According to BEEF-vdW, the point defect S$_{P}$ in rhombohedral Rh$_{4}$SiP in R$\bar{3}$m (1/4 substitution) has a density of states within about 0.4 eV of the Fermi level of 0.530 states/eV per atom.